Crystal & Space group & Case & Method & Result \\
\hline
CoNiCu$_3$ & - & film, in (11-20) orientation,, about 7 Å thick, with Ru for the outermost Co & DFT (PBEsol) & average nearest-neighbor distance 2.402 Å; z$_{max}$ − z$_{min}$ of the atomic positions 6.214 Å; distance from a substituent to the closest unsubstituted atom of the slab 2.356 Å \\
UFe₄Sn₂ & P4₂/mnm & (100) surface plane, 7.1 Å thick & DFT (PBEsol) & average nearest-neighbor distance 2.247 Å; slab thickness between the outermost nuclei 7.201 Å; shortest interatomic contact 2.031 Å \\
Ti$_2$Cr & I4/mmm, No. 139 & (101) slab, 5.8 Å film & r2SCAN meta-GGA & average nearest-neighbor distance 2.410 Å; slab thickness between the outermost nuclei 4.669 Å; shortest interatomic contact 2.348 Å \\
V$_4$ZnAlC$_2$ & P-6m2, No. 187 & (11-20) slab, 7.2 Å film & r2SCAN meta-GGA & average nearest-neighbor distance 2.121 Å; slab thickness between the outermost nuclei 5.852 Å; shortest interatomic contact 1.904 Å \\